SrAuAl3 (I4mm)
functional: r²SCAN
theoretical E$_g$: 0.00 eV

cubic perovskite KOsO$_3$
functional: HSE
theoretical E$_g$: 1.73 eV

LiCeBi$_2$ (#129)
functional: HSE
theoretical E$_g$: 0.00 eV

K2CuPtO4 (Cmmm)
functional: r²SCAN
theoretical E$_g$: 0.70 eV